| crystal | space group | functional | volume per atom [Å³ per atom] |
|---|---|---|---|
| Na2Hf2O5 | C2/m | LDA+U | 15.5 |